[r²SCAN+D3(BJ)] Cu2PtC6N8H6 (#164), neutral H vacancy defect (VH), relative to the pure elements, supercell of 69 atoms: formation energy E_f = 2.02 eV
[mBEEF] ordered Ga0.75Al0.25Se (#186), neutral Ga vacancy defect (VGa) (site 2 of 3), relative to the pure elements, supercell of 48 atoms (remark: doubtful: it includes the strain energy of another functional's geometry): formation energy E_f = 2.80 eV
[r²SCAN] FeCo2PtNi4 (#99), neutral Co vacancy defect (VCo), relative to the pure elements, supercell of 32 atoms: formation energy E_f = 1.65 eV
[GGA-PBEsol] TiV4Cr (#12), neutral C interstitial defect (C_{i}), relative to the pure elements, supercell of 24 atoms: formation energy E_f = -1.34 eV
[HSE] Ga4Al4N7As (Cm), neutral N vacancy (site 2 of 7), 32-atom cell, from the pure elements (remark: doubtful: it includes the strain energy of another functional's geometry): formation energy E_f = 3.43 eV
[r²SCAN] YSc2Hf3N6 (C2/m), neutral Hf vacancy (site 2 of 2), 36-atom cell, from the pure elements (remark: doubtful): formation energy E_f = 3.36 eV
[r²SCAN] Hf3Rh2CuGaAl2 (#8), neutral Rh vacancy defect (VRh), relative to the pure elements, supercell of 27 atoms: formation energy E_f = 2.86 eV
[PET-OMAD-S (machine-learned potential)] W3VS6Se2 (Imm2), neutral Se-on-W antisite (next to 6 S), 24-atom cell, from the pure elements (remark: doubtful: it includes the strain energy of another functional's geometry): formation energy E_f = 4.97 eV
[HSE] Ge11Si (C2), neutral Ge vacancy (site 4 of 6), 48-atom cell, Si-rich (remark: doubtful: it includes the strain energy of another functional's geometry): formation energy E_f = 3.51 eV
[PET-OMAD-S (machine-learned potential)] TaW2MoSe8 (P-6m2), neutral Mo-on-Se antisite (site 2 of 4), 36-atom cell, from the pure elements (remark: doubtful: it includes the strain energy of another functional's geometry): formation energy E_f = 4.97 eV
[MACE-MPA-0 (machine-learned potential)] TlIn4I5 (#71), neutral In vacancy defect (VIn) (site 1 of 2), relative to the pure elements, supercell of 30 atoms: formation energy E_f = 0.34 eV
[DFT-LDA] Y2IrPt3Al4 (P-4m2), neutral Al vacancy (site 2 of 3), 40-atom cell, from the pure elements (remark: doubtful: it includes the strain energy of another functional's geometry): formation energy E_f = 2.86 eV